## MoRu₇ (P6̄m2)
r²SCAN results
relative volume increase due to zero-point motion: 0.28 % of volume
300 K volume: 13.82 A^3/atom
density at 300 K: 12.07 g/cm3
static bulk modulus: 327 GPa
bulk modulus (0 K): 323 GPa
bulk modulus (300 K): 318 GPa